DFT results

ZrTiO4 (C2), (100) surface, 7.3 Å film | rigid-ion Morse (force field) (remark: doubtful) | surface formation energy: 1.96 J m-2
ordered Ge₀.₅Sn₀.₅O₂ (Cmmm) | MACE-MPA-0+D3(BJ) (machine-learned potential) | V/N: 10.9 Å³ per atom
delta-HfN, (001)-oriented surface, 11.2-Å-thick slab | PBEsol | average distance from each atom to its closest neighbor: 2.207 Å | height difference between the highest and lowest nuclei in the film: 9.156 Å | shortest interatomic distance: 2.144 Å
TaC, thin (110)-oriented layer, thickness ~8 Å, Nb replacing the outermost Ta atoms | optB88-vdW | calculated bandgap: 0.00 eV
In₂GaAsSb₂ (P3m1), (11-20)-oriented surface, 6.6-Å-thick slab | HSE06 | EA: 4.29 eV
C54 TiGe₂ (Fddd), hafnium dopant on a titanium site, dopant: Hf, 25% | SCAN | density of states within about 0.4 eV of the Fermi energy: 0.349 states/eV per atom
Li₂LuIn (Fm-3m) | PBE | V/N: 19.4 Å³ per atom
Mg5ZnO6 (P31m), neutral Mg vacancy (site 2 of 2), 36-atom cell, from the pure elements | MACE-MPA-0+D3(BJ) (machine-learned potential) | E_f: 7.28 eV
CaMg₂Bi₂ (P-3m1), (11-20)-oriented surface, 7.2-Å-thick slab | HSE06 | calculated bandgap: 0.82 eV
Na2Ti2Sb2O (I4/mmm) | PBE | density of states within about 0.4 eV of the Fermi energy: 0.483 states/eV per atom
Pd₂Au₃ (C2/m) | LDA (VWN) (remark: doubtful) | density of states within about 0.2 eV of the Fermi energy: 0.414 states/eV per atom
ordered Hf₀.₅Ti₀.₅N (Pmmm), carbon dopant on a nitrogen site (next to 2 Hf and 4 Ti), +0.5% (100) biaxial strain ({110} of the parent cubic lattice), 1 out of 16 replaced | PET-OMat-S (machine-learned potential) | substitution energy E_sub: 1.44 eV
Cs2LiCl3 (Cmcm), (110) surface, 12.6 Å film | PBE | average distance from each atom to its closest neighbor: 2.708 Å | height difference between the highest and lowest nuclei in the film: 11.96 Å | shortest interatomic distance: 2.265 Å
Zr₂CN (R-3m) | r2SCAN (remark: doubtful: it includes the strain energy of another functional's geometry) | formation energy: -1.55 eV per atom
ThPd (Pnma), silver dopant on a palladium site, 1/16 substitution | r2SCAN | lattice parameter a: 7.295 Å | lattice parameter b: 4.582 Å | c-axis lattice parameter: 5.876 Å | ⟨d⟩ from the doped site to its 9 NNs: 3.093 Å | per-atom volume change ΔV/V0: 0.519 %
Ru₂NiAl₃ (Cmmm) | PBE (remark: doubtful: it includes the strain energy of another functional's geometry) | formation energy: -0.70 eV per atom
MoP, (11-20) film, about 10 Å thick | PBEsol | workfunction: 4.63 eV
ordered Sn₀.₂₅Si₀.₇₅C (P3m1), (11-20)-oriented surface, 4.8-Å-thick slab | LDA (remark: doubtful: it includes the strain energy of another functional's geometry) | surface formation energy: 2.61 J m-2
Ni₃Cd₂Sn₂ (C2/m), (001)-oriented surface, 4.9-Å-thick slab | optB88-vdW | density of states within about 0.2 eV of the Fermi energy: 0.745 states/eV per atom
ordered GaP₀.₅Sb₀.₅ (R3m) | SevenNet-0 (machine-learned potential) | formation energy: -0.22 eV per atom
Sc₅InN₆ (C2/m), (100)-oriented surface, 14.3-Å-thick slab | PBEsol | surface formation energy: 2.86 J m-2
beta-PbO, free-standing 2D crystal, 2-layer stack | r2SCAN+rVV10 | EA: 2.20 eV
BiSbSe2Te (P2/m) | PET-OMat-S+D3(BJ) (machine-learned potential) | Hill shear modulus: 18.25 GPa | Young's modulus (Voigt–Reuss–Hill average): 46.91 GPa | Poisson's ratio (Voigt–Reuss–Hill average): 0.285
NiAs-type CrSb (P63/mmc) | LDA (remark: doubtful: a reported test of magnetic order or of stability may not show what is said of it) | magnetization M: 1.39 μ_B/atom
ordered AlP₀.₅As₀.₅ (P-4m2) | WC | calculated widest DOS gap near the Fermi level EF: 1.132 eV | calculated gap between the highest occupied and lowest unoccupied levels: 1.132 eV
SbSeBr (Pnma), I substituting for Br, 1 in 8 | HSE06@PBE | calculated widest DOS gap near the Fermi level EF: 1.875 eV | calculated gap between the highest occupied and lowest unoccupied levels: 1.875 eV [experiment: undoped SbSeBr (SbSI type, Pnma): band gap 1.84 eV]
NbMn, thin (010)-oriented layer, slab thickness ca. 11 Å, Miller indices {110} in the underlying cubic lattice, Cr substitution at the outermost Mn positions | PBEsol | average distance from each atom to its closest neighbor: 2.521 Å | thickness t measured between outermost atomic centres: 9.096 Å | nearest-neighbour distance from a substitution site to the rest of the slab: 2.453 Å
RuNiAl2 (P4/mmm), (110) surface, 4.2 Å film | vdW-DF-cx (remark: doubtful: it includes the strain energy of another functional's geometry) | surface formation energy: 2.56 J m-2
BiSi2NbO8 (I-4m2), (100) surface, 3.4 Å film | PBE | surface formation energy: 0.60 J m-2
ordered Ga₀.₆Al₀.₄Sb (Imm2) | HSE06@PBE | calculated bandgap: 0.87 eV [experiment: Ga0.6Al0.4Sb (alloy, F-43m): band gap 1.16 eV (300 K, cast ingot, p-type 8.6e17 to 2.8e18 cm-3, optical)]
ordered Ta₀.₅Nb₀.₅WSe₄ (Pmm2), neutral antisite niobium on the tungsten sublattice (site 2 of 2), pure-element reservoirs, 24-atom supercell | LDA (remark: doubtful: it includes the strain energy of another functional's geometry) | E_f: -1.19 eV
MnZnTe₂, thin (10-10)-oriented layer, approximately 11 Å thick | PBE | calculated bandgap: 0.00 eV